First-principles data

rearranged hydroxyl-terminated (OH) hexagonal La2O3(0001) slab in which Br atoms replace 10.0 OH groups per nm², reaction OH(surface) + HBr(g) → Br(surface) + H2O(g), 1.20 nm² cell
functional: r2SCAN+rVV10
remark: not checked against measurements; a rebuilt layer, which a real surface needn't reach
mean reaction energy (from zero up to this coverage): -0.79 eV
mean reaction energy (from 7.5 per nm² up to this coverage): -0.71 eV

initially bare Si0.5Ge0.5(100), with buckled dimers (p(2×2)), after adsorbing 4.9 F per nm², reaction 1/2 F2(g) → F(surface), 1.23 nm² cell
functional: rev-vdW-DF2//r2SCAN+rVV10
remark: r2SCAN+rVV10 missed its lab check on metals; a rebuilt layer, which a real surface needn't reach; one random arrangement of the alloy
mean reaction energy (from zero up to this coverage): -4.26 eV
mean reaction energy (from 3.3 per nm² up to this coverage): -4.01 eV